First-principles data

[SevenNet-l3i5 (machine-learned potential)] antiperovskite SnCa3O (Pm-3m, #221): shear modulus (Hill average) = 32.08 GPa, Young's modulus (Hill average) = 81.07 GPa, elastic constant C11 = 93.90 GPa, elastic constant C12 = 38.79 GPa, elastic constant C44 = 35.50 GPa
[PBEsol] tungsten(VI) oxide (Pm-3m, #221): shear modulus (Hill average) = 131.4 GPa, Young's modulus (Hill average) = 335.4 GPa, elastic constant C11 = 656.9 GPa, elastic constant C12 = 46.04 GPa, elastic constant C44 = 68.65 GPa
[r2SCAN] yttrium orthoaluminate (R32, #155): shear modulus (Hill average) = 81.20 GPa, Young's modulus (Hill average) = 212.9 GPa, elastic constant C11 = 333.6 GPa, elastic constant C12 = 160.0 GPa, elastic constant C13 = 124.1 GPa
[PBE] Al3BiLa2O9 (P-3m1, #164): shear modulus (Hill average) = 120.3 GPa, Young's modulus (Hill average) = 298.1 GPa, elastic constant C11 = 367.7 GPa, elastic constant C12 = 109.9 GPa, elastic constant C13 = 92.91 GPa